DFT results

According to PBEsol, Mo5Rh3Ni2 (Cm) (at 10 GPa) has a V/N of 13.3 Å^3/atom.
According to WC, Sc2MnZn (Cmmm) (spins parallel) has a magnetic moment of 0.41 μ_B/atom.
According to vdW-DF-C09, tetragonal Na2Mg2AsP (P-4m2, tetragonal) (cell parameters taken from Na2Cd2AsP) has a CBM effective mass of 0.11 m_e.
According to SevenNet-0 (machine-learned potential), trigonal SrBi2Se6 (P-31m, trigonal) has a V/N of 32.7 Å^3/atom.
According to evGW0@r2SCAN, orthorhombic BiN2F5 (Immm, orthorhombic) has a theoretical E_gap of 7.23 eV.
According to HSE12s, hexagonal ZrMn6GaPb5 (P-6m2, hexagonal) (remark: not the ground state) has a N(E) within ~0.4 eV of E_F of 0.415 states/eV per atom, a degree of spin polarisation around E_F of -20.08 % and a max. atomic spin moment m_s of 4.502 Bohr magnetons.
At the r2SCAN level, tetragonal Co3Ru2 (P4/mmm, tetragonal) shows a V/N of 11.9 Å^3/atom.
According to HSE06, monoclinic CaWO4 (P2/c, monoclinic) has a theoretical lowest direct bandgap of 5.238 eV.
At the PBEsol level, triclinic NiMn2NbO6 (P1, triclinic) shows a V/N of 10.4 Å^3/atom.
According to PET-MAD-S 1.6 (machine-learned potential), cubic Nb6AlIn (Pm-3, cubic) has a bulk elastic modulus of 134 GPa.
According to PBEsol, trigonal LaErAg2Si2 (P-3m1, trigonal) has a volumetric mass density of 7.523 g/cm³, an avg. NN distance r_NN of 2.737 Å, a unit-cell parameter a of 4.389 Å, a length of lattice vector c of 7.648 Å and an average distance from the Ag site to its 3 nearest neighbors of 2.538 Å.
According to OFR2, Sb2Te3 (R-3m) (-0.75% biaxial strain in the (10-10) plane) has a theoretical E_gap of 0.00 eV. In the lab, unstrained Sb2Te3 (phase not stated) shows a band gap of 0.3 eV (thermal gap, slowly crystallized samples; zero gap also reported).
According to r2SCAN, monoclinic TaTiSi4 (P2/c, monoclinic) ((100) in-plane biaxial strain of -1.5%) has a N(E) within ~0.4 eV of E_F of 0.258 states/eV per atom, a total energy per atom referenced to zero strain of 7.764 meV per atom and a direction-averaged in-plane stress σ_ip (positive for tension) of -6.087 GPa.
At the MS1 level, L10 CoNi (P4/mmm, tetragonal) (starting from the P4/mmm structure) shows a V/N of 10.6 Å^3/atom.
According to PBEsol, trigonal Cs2LiCoI6 (P-3m1, trigonal) has a formation energy of -1.10 eV per atom.
At the LDA level, Mg4Pd3In (P4/mmm) (remark: doubtful: it includes the strain energy of another functional's geometry) shows a formation energy of -0.57 eV per atom.